Simulation summary

At the r2SCAN+rVV10 level, AcCrS₃ (R-3c, rhombohedral) shows a volume of 21.0 Å³/atom.

According to PBEsol, Mg₃Zn₅B (P-62m, hexagonal) has a volume of 15.2 Å³/atom.